Simulation summary

ωB97M-V/SMD//B3LYP-D4 gives NH2O⁻ attack on a Si(OSiH3)2(OH)-OSiH3 cluster representing SiO2 with Si–O bond rupture in aqueous medium (explicit solvation by 3 further H2O, 1 mol dm⁻³ etchant, by an associative mechanism) (remark: this method missed its lab check; B3LYP-D4 and ωB97M-V disagree, so the saddle may be misplaced; a lower path may exist) an activation free energy at 25 °C (largest rise from the reactants or any earlier minimum) of 62.6 kJ/mol, a lg(k/s⁻¹) per bond from Eyring theory at 25 °C and c(etchant) = 1 mol/L of 1.8 and a log10 of the bimolecular Eyring rate constant per bond (L mol⁻¹ s⁻¹, 25 °C, dilute limit) of 6.7.

LC-ωPBE-D3(BJ)/SMD//B3LYP-D4 predicts that the aqueous cleavage of the B-O bond of B(OH)2-OSi(OH)3 (a cluster model of borosilicate glass) by water (helped by ethylenediamine) (explicit solvation by 3 further H2O, 1 mol dm⁻³ etchant, by an associative mechanism) (remark: this method missed its lab check) has an activation free energy at 25 °C (largest rise from the reactants or any earlier minimum) of 48.7 kJ/mol and a lg(k/s⁻¹) per bond from Eyring theory at 25 °C and c(etchant) = 1 mol/L of 4.3.